- O-deficient site (V_O) with 2 Cl added, close to the a-SiO2/a-InGaZnO4 interface, depth in a-InGaZnO4 = 0.8 Å, relative to interface 1: HSE06 (remark: one site in one model; a lower structure may be missing; includes a wider rearrangement of the stack; not checked against measurements) reaction energy of passivation with Cl2 as the atomic reservoir, E_F at midgap of amorphous InGaZnO4 (negative if exothermic) 0.66 eV, E_pass for passivation with 2 HCl molecules and H2 evolution, negative if exothermic, E_F = midgap of amorphous InGaZnO4 2.62 eV
- amorphous In-Zn-O with In:Zn = 1:5, O atom (neighbours Zn at 1.97 Å (which has 4 O), Zn at 2.05 Å (4 O), Zn at 2.07 Å (4 O), In at 2.18 Å (3 O); 2.74 Å from the defect) at an O vacancy holding one H (charge 0; as H on metal; the missing O was bonded to 1 In and 2 Zn; nearest metals In at 1.7 Å, Zn at 2.2 Å, Zn at 2.5 Å, Zn at 2.6 Å and Zn at 3.1 Å): r2SCAN (remark: a learned potential made the glass; this form is never the stable one in HSE06) atomic s spin population ρ_s in the PAW sphere 0.003 electrons, p-projected spin density integrated over the atomic PAW sphere 0.070 electrons
- cyclo[C(CHC)CHCHCHCH] adsorbed on Rh(111) precovered with 4.0 CO per nm², slab cell with a surface area of 1.01 nm²: optB88-vdW//rev-vdW-DF2 (remark: the same calculation in rev-vdW-DF2 missed its lab check on clean surfaces) formation energy (reference species: CH4(g), H2(g)) 6.00 eV, adsorption energy difference from the bare surface (positive if weaker) -0.22 eV
- clean monoclinic HfO2(-111) surface, O atom (bonded to H and C, and to Hf of the surface; donating an H bond to O) of intact adsorbed iPrOH, at a coverage of 0.76/nm²: HSE06 ΔSCF on r2SCAN+rVV10 geometries (remark: not checked against measurements) core-level O 1s binding-energy shift (relative to O bonded to H and C in gaseous iPrOH) -0.81 eV